{"compound": "MnPtHfO6", "space_group": "P42nm", "method": "r2SCAN+U and HSE06", "remark": "signs depend on the cell's orientation", "piezoelectric charge coefficient d15 [pC/N]": -1.9, "piezoelectric charge coefficient d31 [pC/N]": -0.8, "piezoelectric charge coefficient d33 [pC/N]": 2.0}